Computed values

crystal & space group & case & method & remark & result \\
\hline
Ta2Mo2S5Se3 & #156 & - & r²SCAN+SOC & - & density of states within about 0.4 eV of the Fermi level 0.339 states/eV per atom \\
Ca8Rh & Fm-3m & - & MGGAC & doubtful & density of states within about 0.2 eV of the Fermi level 0.795 states/eV per atom \\
AgAuSn8 & #13 & - & PET-OMAD-S (machine-learned potential) & - & highest zone-centre vibration of the computed cell 146.1 cm⁻¹ \\
SnBiSbTe4 & #10 & two-dimensional structure, layer count 2 & rev-vdW-DF2 & - & electron affinity 4.52 eV \\
SrLaAgIn & - & (110) film, about 8 Å thick, with Zn for the outermost In & HISS+SOC & - & density of states within about 0.2 eV of the Fermi level 0.652 states/eV per atom \\
Ca3Bi2Sb(10-10) & #193 & 21.5 Å slab & vdW-DF-cx & doubtful: it includes the strain energy of another functional's geometry & surface energy 0.76 J/m² \\
HfZr3S3Se5 & #8 & bismuth substituting for zirconium (next to 2 S and 4 Se), substitution level 1/6 & r²SCAN+D3(BJ) & - & lattice constant a 25.22 Å; lattice constant b 3.775 Å; lattice constant c 6.520 Å; mean distance from the doped site to its 6 nearest neighbours 2.778 Å; change in volume per atom 2.384 % \\
RhAg8(001) & #139 & 8.1 Å slab & PBEsol & - & surface energy 1.26 J/m² \\
La2Ir4GaSi3 & #115 & - & mBEEF & - & density of states within about 0.4 eV of the Fermi level 0.532 states/eV per atom \\
BaCoO3(010) & #63 & 9.6 Å slab & PBEsol & doubtful & surface energy 0.50 J/m² \\
Y3Pd2Si3 & #11 & - & LDA & - & density of states within about 0.4 eV of the Fermi level 0.482 states/eV per atom \\
Ca5Pd4Ag(101) & #123 & 3.4 Å slab & HISS & doubtful & density of states within about 0.2 eV of the Fermi level 0.500 states/eV per atom \\
Y2NiZn(110) & #225 & 4.8 Å slab & SevenNet-l3i5 (machine-learned potential) & - & surface energy 0.65 J/m² \\
Ag3Te & P63/mmc & (10-11) surface, 10.6 Å film & WC & doubtful: it includes the strain energy of another functional's geometry & surface energy 0.27 J/m² \\
Co3Pt3Ni(11-20) & #160 & 5.3 Å slab & r²SCAN & - & surface energy 2.06 J/m² \\
Nb2Zn3Ga & R-3m & Hf substituting for Nb, 1 in 8 & optB88-vdW & doubtful: it includes the strain energy of another functional's geometry & substitution energy -0.30 eV \\
VCrIr6 & P-6m2 & Pd substituting for Ir (site 2 of 2), 1 in 18 & r²SCAN+rVV10 & - & substitution energy 0.78 eV \\
RuZnSn4 & I4/mcm & neutral Zn vacancy, 24-atom cell, from the pure elements & r²SCAN+SOC & doubtful: it includes the strain energy of another functional's geometry & defect formation energy -0.09 eV \\
Co2B & #140 & arsenic substituting for cobalt, substitution level 1/16 & r²SCAN & - & density of states within about 0.4 eV of the Fermi level 0.605 states/eV per atom; spin polarisation near the Fermi level -54.02 %; net spin moment of the cell 16.91 μB; largest spin moment on one atom 1.562 μB \\
beta-W-type Nb3In & - & gold substituting for niobium, substitution level 1/24 & r²SCAN & - & substitution energy -0.46 eV \\
CdGaNO & #29 & mercury substituting for gallium, substitution level 1/8 & OFR2 & - & net spin moment of the cell 1 μB; largest spin moment on one atom 0.380 μB \\
B2 PtAl & #221 & - & r²SCAN & - & density of states within about 0.2 eV of the Fermi level 0.320 states/eV per atom; mean Fermi velocity 9.709 10⁵ m/s \\
Cu2ZnGeTe4 & I-4 & Nb substituting for Cu (site 2 of 2), 1 in 8 & r²SCAN & doubtful: the moment doesn't fit the electron count, so bands are partly filled on this k-mesh & net spin moment of the cell 0.965 μB; largest spin moment on one atom 0.962 μB \\
NbIr2Cu & - & (100) film, about 8 Å thick ({110} on the underlying tetragonal axes), with Pd for the outermost Cu & PBEsol & - & work function 4.89 eV \\